DFT results

- WAlO4 [C2/m], V substituting for W, 1 in 6: HISS calculated largest spacing between adjacent energy levels near the Fermi level 2.936 eV, calculated ε(lowest unoccupied) − ε(highest occupied) 2.936 eV, net spin magnetisation per cell 1 μB, maximum atom-resolved spin moment 0.843 μB